DFT results

[AK13] PbAg2Se2 in No. 164: me* = 0.23 m_0